Calculated properties

MS2 predicts that GeSiO4 (I-4) (-3% uniaxial strain along [100]) (remark: doubtful) has a harmonic mean of the directional hole effective masses of 6.809 m_e. LDA (VWN) gives wurtzite MgTe (P6_3mc, No. 186) a harmonic mean of the directional hole effective masses of 0.430 m_e.